Simulation summary

We ran HSE06 on r2SCAN geometries on a Zn atom (neighbours O at 1.92, 2.10 and 2.11 Å; H at 1.58 Å; nearest metal Ga at 2.94 Å; 1.58 Å from the defect) at an O vacancy holding one H (charge -1; as H on metal; the missing O was bonded to 1 Ga and 3 Zn; nearest metals Zn at 2.0 Å, Ga at 2.0 Å, In at 2.1 Å, Zn at 2.8 Å and Ga at 2.9 Å) in a-InGaZnO4 model prepared by cooling at 3 K/ps (remark: such values missed their lab check; a learned potential made the glass; metals trap two of the electrons, and in HSE06 such forms are almost never as stable as charge +1) and found that its ⁶⁷Zn quadrupole coupling constant (C_Q) is -39.0 MHz and its quadrupole asymmetry parameter η is 0.84.
We ran r2SCAN with semicore states on a Zn atom (bonded to 4 O at 1.91 to 2.15 Å) in a-In–Ga–Zn–O with cation ratio In:Ga:Zn = 3:1:2 (quenched structure 6, no defects) (remark: such values missed their lab check; a learned potential made the glass) and found that its ⁶⁷Zn quadrupole coupling constant (C_Q) is -25.3 MHz.
We ran HSE06 on r2SCAN geometries on a Zn atom (bonded to 4 O; 2.44 Å from the defect) at interstitial H (charge +1; as a hydroxyl; nearest metals Ga at 2.3 Å, Zn at 2.4 Å, Ga at 3.3 Å, Zn at 3.3 Å and Zn at 3.4 Å) in a-In–Ga–Zn–O with cation ratio In:Ga:Zn = 1:3:2 (remark: such values missed their lab check; a learned potential made the glass) and found that its ⁶⁷Zn quadrupole coupling constant (C_Q) is 27.2 MHz.
We ran HSE06 on r2SCAN geometries on a Zn atom (bonded to 4 O at 1.95 to 2.14 Å) in In-Zn-O in the amorphous phase (In:Zn at. ratio 1:3) (quenched structure 1, no defects) (remark: such values missed their lab check; a learned potential made the glass) and found that its ⁶⁷Zn quadrupole coupling constant (C_Q) is 21.3 MHz.
We ran HSE06 on r2SCAN geometries on a Zn atom (bonded to 5 O; to 4 O without the defect; 2.65 Å from the defect) at interstitial H (charge +1; as a hydroxyl; nearest metals Zn at 2.5 Å, Zn at 2.6 Å, In at 2.7 Å, In at 2.8 Å and Ga at 2.9 Å) in a-In–Ga–Zn–O with cation ratio In:Ga:Zn = 1:1:2 (remark: such values missed their lab check; a learned potential made the glass; includes a lasting rearrangement of the glass) and found that its ⁶⁷Zn quadrupole coupling constant (C_Q) is -31.9 MHz.
When a Zn atom (bonded to 4 O; 3.50 Å from the defect) at an O vacancy (charge 0; the missing O was bonded to 1 In, 1 Ga and 1 Zn; nearest metals Ga at 1.7 Å, In at 1.8 Å, Zn at 2.5 Å, Zn at 3.3 Å and Zn at 3.5 Å) in amorphous In-Ga-Zn oxide (In:Ga:Zn = 1:3:6) is calculated with DFT (r2SCAN) (remark: such values missed their lab check; a learned potential made the glass), the ⁶⁷Zn quadrupole coupling constant (C_Q) is 22.8 MHz and the quadrupole asymmetry parameter η is 0.40.
We ran DFT (r2SCAN) on a Zn atom (neighbours O at 1.90, 1.92, 1.99 and 2.13 Å; nearest metal Zn at 2.83 Å; 2.36 Å from the defect) at interstitial H (charge +1; as a hydroxyl; nearest metals Zn at 2.3 Å, Zn at 2.4 Å, Zn at 2.4 Å, Zn at 2.6 Å and Zn at 2.7 Å) in a-In–Ga–Zn–O with cation ratio In:Ga:Zn = 1:1:4 (remark: such values missed their lab check; a learned potential made the glass; includes a lasting rearrangement of the glass; the sign means little, as η is near 1) and found that its ⁶⁷Zn quadrupole coupling constant (C_Q) is 27.0 MHz and its quadrupole asymmetry parameter η is 0.92.
When a Zn atom (neighbours O at 1.92 and 1.93 Å; H at 1.64 and 1.65 Å; nearest metal In at 2.85 Å; 1.54 Å from the defect) at an O vacancy holding two H (charge 0; as two H on metals; the missing O was bonded to 1 In, 1 Ga and 1 Zn; nearest metals Zn at 1.5 Å, Ga at 2.0 Å, In at 2.2 Å, Ga at 2.8 Å and Zn at 3.7 Å) in amorphous In-Ga-Zn oxide (In:Ga:Zn = 2:1:1) is calculated with HSE06 on r2SCAN geometries (remark: such values missed their lab check; a learned potential made the glass; the sign means little, as η is near 1), the ⁶⁷Zn quadrupole coupling constant (C_Q) is -21.0 MHz and the quadrupole asymmetry parameter η is 0.97.
When a Zn atom (bonded to 4 O; 3.73 Å from the defect) at an O vacancy holding one H (charge +1; as H on metal; the missing O was bonded to 2 In and 1 Zn; nearest metals Zn at 1.9 Å, In at 1.9 Å, In at 2.1 Å, Zn at 3.4 Å and Zn at 3.5 Å) in In-Zn-O in the amorphous phase (In:Zn at. ratio 1:1) is calculated with LAK on r2SCAN geometries (remark: such values missed their lab check; a learned potential made the glass), the ⁶⁷Zn quadrupole coupling constant (C_Q) is -18.5 MHz.